Calculated properties

compound; symmetry; system; theory; remark; result
Mo7Nb2C6O2N2; #194; -; DFT-r2SCAN; -; calculated band gap 0.00 eV
GaNi2Si3; #20; H in an interstitial position; DFT-r2SCAN; -; change of the cell's net moment with one H atom added 0.00 μB
Ca2MgIn2As2Te2; P63/mmc; -; r2SCAN+rVV10; -; "density 4.96 g/cm³; cohesive energy 3.59 eV/atom"
Zr3Ca2O8; #2; (122) facet; DFT-r2SCAN; -; surface energy 0.92 J/m2
Sr4SiP4; #218; (110) facet; r2SCAN+rVV10; -; surface energy 1.23 J/m2
SrTe2O7; #144; -; DFT-r2SCAN; -; volume 13.7 Å³/atom
CaPb2MgO6; R-3; -; DFT-r2SCAN; -; formation energy -1.85 eV/atom
zinc silicon nitride; #29; -; DFT-r2SCAN; -; volume 10.2 Å³/atom
PdCs2Si5Se4S8; #140; (110) facet; DFT-r2SCAN; may be polar; surface energy 0.26 J/m2
PtNi2; #11; -; DFT-r2SCAN; -; net magnetic moment 0.67 μB/atom
Be2Hg16GdLiSe20; #81; (102) facet; r2SCAN+rVV10; perhaps lowered by a distortion; surface energy 0.37 J/m2
BiFeB2O6; #148; -; DFT-HSE06; -; "largest atomic moment 4.11 μB; magnetisation 0.00 T; lead of parallel spins over the best other order -7 meV per magnetic atom"
YNi2; P6/mmm; -; DFT (LDA); -; formation energy -0.39 eV/atom
CaRb2CsH5; #71; -; r2SCAN+rVV10; -; "shear modulus 11 GPa; Young's modulus 27 GPa"
Zr3YN4; #166; (01-18) facet; DFT-r2SCAN; -; work function 1.91 eV
GaSr3Sb3; #14; (100) facet; the study of adsorption in HSE06+D4 (starting from r2SCAN+rVV10's structures); -; "adsorption energy of O by HSE06+D4 -0.22 eV; adsorption energy of S by HSE06+D4 -1.38 eV; adsorption energy of O less that of S by HSE06+D4 1.16 eV"